Calculated properties

crystal	space group	case	functional	result
Pd12Zn3Bi	P4/mmm	neutral Zn vacancy (site 1 of 2), 32-atom cell	r²SCAN	average outward displacement of the defect's nearest neighbors -0.022 angstrom; greatest distance moved by any host atom 0.052 angstrom
AgBi$_{2}$Ni	P$\bar{3}$m1	-	PBEsol	B$_{0}$ 84 GPa